Calculated properties

- Cu₂GaAlSe₂S₂ (space group C2), V(Se): DD-RSH-CAM (+2/0) level relative to the valence band maximum 0.69 eV, (+2/0) level's depth below the conduction band minimum 2.14 eV, (0/−1) level relative to the valence band maximum 2.08 eV, (0/−1) level's depth below the conduction band minimum 0.74 eV, (−1/−2) level relative to the valence band maximum 2.29 eV, (−1/−2) level's depth below the conduction band minimum 0.54 eV
- θ-Al₂O₃, V(O)–N(O) pair: HSE06 (remark: shallow levels aren't counted) q_max (most positive stable charge) 3 e, most negative thermodynamically stable charge state -1 e